Calculated properties

rhombohedral Ru<sub>4</sub>Ta<sub>3</sub> (No. 148) / r2SCAN / magnetic moment: 0.00 μ_B/atom